Simulation summary

| compound | symmetry | system | functional | remark | oxygen 1s core-electron binding energy minus its value at the same site in the defect-free lattice [eV] | O 1s XPS chemical shift vs. the mean of all oxygen sites in the defect-free crystal [eV] |
|---|---|---|---|---|---|---|
| IGZO (InGaZnO4) | P2/m, no. 10 | Se(O), Ga and Zn ordered in rows, charge +2, on the O site with 2 Ga at 1.90 Å and 2 Zn at 1.99 to 2.34 Å, atom: O with 1 Se at 1.84 Å and 2 In at 2.16 to 2.48 Å, 1.8 Å from the defect | PBEsol ΔSCF on r2SCAN geometries | such values missed their lab check | 1.65 | 1.42 |